Mo2FeTe4 (space group #1) / r²SCAN+rVV10 / stiffness coefficient c11: 102 GPa / stiffness coefficient c12: 14.0 GPa / stiffness coefficient c13: 13.6 GPa / stiffness coefficient c22: 92.7 GPa / stiffness coefficient c23: 11.2 GPa / stiffness coefficient c33: 98.4 GPa
N2S3O2 (space group #15) / r²SCAN+rVV10 / V/N: 17 A^3/atom
Al8Au4SrSi (space group #139) / DFT (r2SCAN) / Sr 4d projected DOS at the Fermi level (states/eV per Sr atom): 0.26 / Au 5d projected DOS at the Fermi level (states/eV per Au atom): 0.040 / Al 3p projected DOS at the Fermi level (states/eV per Al atom): 0.23 / Si 3p projected DOS at the Fermi level (states/eV per Si atom): 0.20
BiAg2SbSe4 (space group #74) / DFT (r2SCAN) / density of states effective mass for electrons: 0.93 m₀ / effective density of states in the conduction band at 300 K: 2.2e+19 per cm³ / E_CB2 − E_CB1: 0.00 eV / effective hole mass: 0.38 m₀ / m*_DOS,h: 0.84 m₀ / effective density of states at the valence band edge at 300 K: 1.9e+19 per cm³
In2Pd3Sb2 (space group #14) / DFT (r2SCAN) / (ρλ)_max (worst transport axis): 37.6 ×10⁻¹⁶ Ω m²
La4GeBiSe2 (space group P2/m) / r²SCAN+rVV10 / position of the reflectivity dip: 620 nm / dip reflectance: 30 %
K2ZnSn (space group Cmcm) / DFT (r2SCAN) / EFG V_zz (K): -0.95 ×10²¹ V/m² / η of the EFG at K: 0.57 / absolute value of eQV_zz/h at the potassium nucleus: 1.39 MHz / highest nuclear quadrupole resonance frequency of potassium: 0.731 MHz / EFG V_zz (Zn): -12.9 ×10²¹ V/m² / η of the EFG at Zn: 0.26
GaFe6 (space group #166) / DFT (r2SCAN) / shear modulus μ: 71.3 GPa / elastic modulus (E): 188 GPa / Poisson's ratio: 0.32 / crystal density: 8.06 g cm⁻³ / bulk modulus: 171 GPa / elastic anisotropy index Aᵁ: 2.5
Sb5O7F (space group C2/m), 121Sb Mössbauer spectrum / r²SCAN+rVV10 / average isomer shift relative to InSb: -4.18 mm/s
SrPdZn (space group P63/mmc) / DFT (r2SCAN) / (ρλ)_max (worst transport axis): 24.0 ×10⁻¹⁶ Ω m²
FrK2Au3Sb2 (space group R-3m) / r²SCAN+rVV10 / energy separation between the two highest valence bands: 0.26 eV
RbV3O12Se2 (space group #173) / hybrid DFT (HSE06) / theoretical VBM–CBM gap: 4.0 eV
UCa2Tl2Se6 (space group #12) / r²SCAN+rVV10 / density of states effective mass for electrons: 25 m₀ / effective density of states in the conduction band at 300 K: 3.2e+21 per cm³ / E_CB2 − E_CB1: 0.21 eV / effective hole mass: 1.5 m₀ / m*_DOS,h: 4.3 m₀ / effective density of states at the valence band edge at 300 K: 2.3e+20 per cm³
cesium pentatitanate (Cs2Ti5O11) (space group #12) / DFT (r2SCAN) / m_e*: 2.80 m₀
Zn4Ag3PdSr2 (space group #115) / DFT (r2SCAN) / ⟨q_Bader⟩(Sr): 1.42 e / ⟨q_Bader⟩(Pd): -0.82 e / ⟨q_Bader⟩(Ag): -0.68 e / ⟨q_Bader⟩(Zn): 0.00 e
Rh2LaBa3O9 (space group #164) / DFT (r2SCAN) / Rh–O nearest-neighbor distance: 1.93 angstrom / La–O nearest-neighbor distance: 2.31 angstrom / Ba–O nearest-neighbor distance: 2.84 angstrom